Computed values

An O atom (bonded to 2 Ga and 2 Zn; 3.57 Å from the defect) at an O vacancy (charge +2; the missing O was bonded to 2 In and 1 Ga; nearest metals Ga at 2.0 Å, Ga at 2.4 Å, In at 2.4 Å, In at 3.0 Å and Ga at 3.0 Å) in a-In–Ga–Zn–O with cation ratio In:Ga:Zn = 1:3:2 was studied in r²SCAN (remark: such values missed their lab check; a learned potential made the glass; includes a lasting rearrangement of the glass), where its quadrupole coupling C_Q of ¹⁷O equals 2.01 MHz and its field-gradient asymmetry η equals 0.56.